Crystal, Space group, Case, Functional, Remark, Result
rhombohedral BeCd4Se5, R3m, -, PET-MAD-S 1.6 (machine-learned potential), -, G_VRH 16.52 GPa; E_Hill 44.74 GPa; stiffness matrix element C11 69.44 GPa; stiffness matrix element C12 39.90 GPa; stiffness matrix element C13 35.85 GPa; stiffness matrix element C33 101.7 GPa
rhombohedral Sn3AsO4F3, R3, -, PBEsol, -, directionally averaged hole effective mass (harmonic mean) 2.501 mₑ; G_VRH 11.20 GPa; E_Hill 25.78 GPa; stiffness matrix element C11 21.96 GPa; stiffness matrix element C12 3.32 GPa
In3Al, Cmmm, -, r2SCAN, -, lowest Γ-point phonon frequency excluding acoustic modes (imaginary reported as negative) -32.76 cm-1
tetragonal magnesium germanium nitride (MgGeN2), I-42d, (110)-plane biaxial strain: -2.4%, r2SCAN, -, lattice strain perpendicular to the (110) planes 1.910 %
hexagonal Zr3Cu4Si2, P-62m, fixed Zr3Cu4Ge2 cell, r2SCAN, -, N(E) within ~0.2 eV of E_F 0.366 states/eV per atom
orthorhombic ScNi4Pb, Cmmm, -, LDA, -, lowest Γ-point phonon frequency excluding acoustic modes (imaginary reported as negative) -55.40 cm-1
In3SbS3, Cm, -, optB86b-vdW, doubtful: it includes the strain energy of another functional's geometry, heat of formation -0.40 eV atom⁻¹
cubic Na3AgF3Br, Pm-3m, -, r2SCAN, -, calculated density 3.834 g/cm^3; mean NN distance 2.571 angstrom; lattice parameter a 5.141 angstrom; mean F-site bond distance (CN = 6) 2.571 angstrom
Cs2AgPBr6, Fm-3m, -, SevenNet-l3i5 (machine-learned potential), -, polycrystalline P-wave velocity 2.878 km s⁻¹; isotropic aggregate V_S 1.453 km s⁻¹; Θ_D (elastic) 151.2 K
NaLiAg2HfS4, P-42m, -, PBEsol, -, K_0 32 GPa
Nb4B2SnAs, P-6m2, -, SevenNet-l3i5 (machine-learned potential), -, lowest Γ-point phonon frequency excluding acoustic modes (imaginary reported as negative) 69.14 cm-1
tetragonal HfCoGe2, P4/nmm, "(110)-plane biaxial strain: +4.5%, cell clamped out of plane", r2SCAN, -, lowest Γ-point phonon frequency excluding acoustic modes (imaginary reported as negative) 75.96 cm-1
ZrTeSe4, C2/m, -, r2SCAN+D3(BJ), without LO-TO splitting, highest-frequency Γ mode without LO–TO splitting 240 cm-1
triclinic ordered BaSrTiTe1.5Se2.5, P1, -, PBEsol, -, K_0 24 GPa
Ca2LaNbO6, R-3, -, HSE06+BSE, doubtful, lowest direct exciton binding energy 1.082 eV; energy of the first bright exciton 4.356 eV; BSE refractive index at 589 nm 2.183
ScYO2, R-3m, on the lattice of LaYO2, r2SCAN, without LO-TO splitting, highest-frequency Γ mode without LO–TO splitting 473 cm-1
monoclinic ordered Hf0.5Ti0.5WSi2, Pm, -, optB88-vdW, doubtful: it includes the strain energy of another functional's geometry, heat of formation -0.26 eV atom⁻¹
tetragonal Ag2NiAl3, P4/mmm, fixed Rh2NiAl3 cell, HSE12s, -, calculated energy band gap 0.00 eV
monoclinic Sr2Li2HfSe5, C2/m, (001)-plane biaxial strain: -0.5%, r2SCAN, -, calculated lowest direct bandgap 1.356 eV
monoclinic ordered BaI0.5Cl1.5, Cm, -, r2SCAN, -, directionally averaged hole effective mass (harmonic mean) 1.651 mₑ
monoclinic PbCdSn2Se4, C2/m, "(010)-plane biaxial strain: +3%, cell clamped out of plane", r2SCAN, without LO-TO splitting, highest-frequency Γ mode without LO–TO splitting 153 cm-1
NiAs-type niobium(II) sulfide, -, under uniaxial strain of -1% in the [1-100] direction, PBEsol, without LO-TO splitting, highest-frequency Γ mode without LO–TO splitting 399 cm-1
orthorhombic Ca2PF, Pmmn, "(001)-plane biaxial strain: +3%, cell clamped out of plane", r2SCANh, -, calculated energy band gap 2.16 eV
monoclinic TlGaO2Cl2, C2/c, -, LDA, -, electron band mass 0.26 mₑ